Simulation summary

HgZnS2 (I-42d) by DFT-PBEsol -> single-crystal elastic constant C33 85.73 GPa, single-crystal elastic constant C44 33.97 GPa, Poisson's ratio (Voigt–Reuss–Hill average) 0.344, v<sub>L</sub> (polycrystal) 4.040 km/s, polycrystalline shear wave velocity 1.968 km/s, Debye temperature from elastic constants 234.6 K
Ta<sub>3</sub>Te<sub>4</sub> (P6<sub>3</sub>/m, No. 176) by DFT (r2SCAN) -> average volume per atom 26.1 Å3/atom
K<sub>3</sub>NbSeTe<sub>3</sub> (R3m, No. 160) by GW (G0W0@r2SCAN) -> computed widest DOS gap near the Fermi level E<sub>F</sub> 2.333 eV, computed gap between the highest occupied and lowest unoccupied levels 2.333 eV
Sc<sub>2</sub>GeS (R-3m, No. 166), Cl incorporated on the S sublattice, 1-in-7 replacement by r2SCAN+rVV10 -> DOS within ~0.4 eV of E<sub>F</sub> 0.227 states/eV per atom
Mg<sub>4</sub>NiO<sub>5</sub> (C2/m, No. 12) by r2SCAN+rVV10 -> largest on-site spin moment 1.665 μB
CsNa<sub>2</sub>AgO<sub>2</sub> (Fmmm, No. 69) by DFT (r2SCAN) -> median photon energy hν for optical transitions 5.833 eV
CoNi<sub>5</sub>Cu<sub>4</sub> (P4/mmm, No. 123) by WC -> magnetization M 0.31 μB per atom
Cu<sub>8</sub>Se (I4/mmm, No. 139), (100) facet, 11.7 Å thick film by hybrid DFT (HSE06) (remark: doubtful: it includes the strain energy of another functional's geometry) -> surface energy 1.02 J/m^2
LiC2HO2 (P-1), (010) surface, 9.4 Å film by HSE06@PBE -> computed E<sub>g</sub> 4.50 eV
Ir2CoAl (P3m1), (11-20) surface, 5.4 Å film by DFT (LDA) -> DOS within ~0.2 eV of E<sub>F</sub> 1.339 states/eV per atom, spin polarization ratio near the Fermi energy -22.81 %, largest on-site spin moment 1.333 μB
Heusler TiFe<sub>2</sub>Ga, (110) facet, 4.1 Å thick film by DFT-PBEsol (remark: doubtful) -> computed E<sub>g</sub> 0.00 eV
ZnHfN<sub>2</sub> (R-3m, No. 166), (11-20) facet, 6.6 Å thick film by vdW-DF3-opt1 -> electron affinity χ 2.97 eV
NiCu<sub>4</sub>Al<sub>2</sub> (Cm, No. 8), (010) facet, 7.1 Å thick film by DFT (LDA) -> DOS within ~0.2 eV of E<sub>F</sub> 0.375 states/eV per atom
Rh<sub>5</sub>Ni<sub>4</sub> (I4/mmm, No. 139), (001) facet, 3.6 Å thick film by hybrid DFT (HSE06) -> magnetization M 1.22 μB per atom
MnTe<sub>2</sub>S<sub>6</sub> (C2/m, No. 12), neutral Mn-on-Te antisite defect, cell size N<sub>atoms</sub> = 27 by hybrid DFT (HSE06) -> computed gap between the highest occupied and lowest unoccupied levels 0.177 eV, net spin magnetic moment per cell 12 μB, largest on-site spin moment 3.574 μB
Li3AlGa2O6 (C2/m), neutral Al-on-Ga antisite, 36-atom cell, from the pure elements by PET-OMat-S+D3(BJ) (machine-learned potential) -> energy of formation -3.03 eV